Calculated properties

compound, case, functional, remark, adsorption energy before reaction (negative if bound) [eV], reaction energy (from the separated reactants to the separated products) [eV], "reaction energy (from the separated reactants to the adsorbed products, before desorption) [eV]", desorption energy of the gaseous product [eV]
α-cristobalite SiO2(101) with 4.9 F atoms per nm², "ligand transfer F* + HCOOH → HCOO* + HF, which hands HCOO to a top Si atom (originally bonded to 3 O and 1 F), 1.63 nm² cell", ωB97M-V//r2SCAN+rVV10, not checked against measurements, -0.44, 0.51, 0.07, 0.44